Calculated properties

[ωB97M-V/SMD//B3LYP-D4] first transition state of Sc-O bond breaking in the aqueous etching of Sc2O3 by HF (modeled with the ScCl2(H2O)-OSc(OH)2(H2O) cluster), 3 further explicit waters, etchant at 1 mol/L, a path on which the metal first binds the new group; at this point: Sc-F forms: Sc(central)–O(leaving) Wiberg index = 0.47, q_IAO(central Sc) = 1.17 e, leaving-oxygen IAO charge = -0.82 e, forming-bond Sc–F Wiberg index = 0.10